DFT-PBEsol run on rhombohedral ZrNbCN(11-20) (R3m), film thickness 9.6 Å finished: average nearest-neighbor distance = 2.145 Å, film thickness (nucleus to nucleus) = 7.967 Å, closest atom–atom distance = 2.062 Å
DFT-PBEsol run on corundum-type indium oxide(0001) (R-3c), film thickness 9.7 Å finished: average nearest-neighbor distance = 2.078 Å, film thickness (nucleus to nucleus) = 7.362 Å, closest atom–atom distance = 1.989 Å
DFT-PBE run on delafossite copper indium oxide(10-10) (R-3m), film thickness 5.8 Å finished: average nearest-neighbor distance = 1.879 Å, film thickness (nucleus to nucleus) = 5.610 Å, closest atom–atom distance = 1.745 Å
DFT-PBEsol run on PbF2 (P212121), (001) surface, 8.0 Å film finished: average nearest-neighbor distance = 2.238 Å, film thickness (nucleus to nucleus) = 6.410 Å, closest atom–atom distance = 2.226 Å
DFT-PBEsol run on tantalum carbide, (001) slab, ≈9 Å thick, Ta → Nb substitution at the outermost Ta sites finished: average nearest-neighbor distance = 2.131 Å, height difference Δz between the highest and lowest atoms = 6.721 Å, substituent–host nearest-neighbor distance in the film = 2.051 Å
DFT-PBE run on nickel diantimonide, (100) slab, ≈10 Å thick, Sb → As substitution at the outermost Sb sites finished: average nearest-neighbor distance = 2.432 Å, height difference Δz between the highest and lowest atoms = 9.361 Å, substituent–host nearest-neighbor distance in the film = 2.258 Å
DFT-PBEsol run on rhombohedral ordered AlAs0.2Sb0.8(11-20) (R3m), film thickness 8.6 Å finished: average nearest-neighbor distance = 2.597 Å, film thickness (nucleus to nucleus) = 7.217 Å, closest atom–atom distance = 2.433 Å
DFT-PBEsol run on orthorhombic Ga2AlSb3(010) (Imm2), film thickness 19.5 Å finished: average nearest-neighbor distance = 2.642 Å, film thickness (nucleus to nucleus) = 17.89 Å, closest atom–atom distance = 2.620 Å